Simulation summary

second intermediate on the aqueous pathway in which H₂O₂ keeps its O-O bond while breaking the Sc-O bond of the ScCl₂(H₂O)-OSc(OH)₂(H₂O) cluster representing Sc₂O₃, 3 further explicit waters, etchant at 1 mol/L, a path on which the metal first binds the new group; at this point: with the bond whole and a new group other than water on the metal by ωB97M-V/SMD//B3LYP-D4 → Sc-O Wiberg bond order (bond to the leaving group) 0.42, intrinsic atomic orbital charge on the central Sc 1.14 e, intrinsic atomic orbital charge on the leaving O -0.83 e